Calculated properties

Compound	Symmetry	Case	Theory	Formation energy [eV per atom]
InGa4N4Sb	R3m	-	MACE-MPA-0 (machine-learned potential)	-0.17
AgNbS3	R3	ordered, space group R3, 50% unlike pairs	MACE-MPA-0 (machine-learned potential)	-0.52